According to r²SCAN+rVV10, rhombohedral antimony telluride (R3̄m, #166) has a formation energy from the elements of -0.1 eV/atom. Measurements on it find a formation enthalpy of -56.5 kJ/mol, or -0.117 eV/atom (rhombohedral, 298 K).
According to r2SCAN meta-GGA, Zn₂MoO₅ (C2/c, #15) has a formation energy from the elements of -1.9 eV/atom.
According to r²SCAN+U, Sr₂YMnO₅ (P4/nmm, #129) has a formation energy from the elements of -3.0 eV/atom.
At the HSEsol level, K₂ZnSb₂Te₅ (Pnma, #62) shows a formation energy from the elements of -0.6 eV/atom.